DFT results

Within mBEEF, NSc2 (R-3m) is found to have a cell volume per atom of 16 Å³ per atom.
BrCl4Cs2ITh (Cm) was studied in r2SCAN+rVV10+SOC, where its cell volume per atom equals 36 Å³ per atom.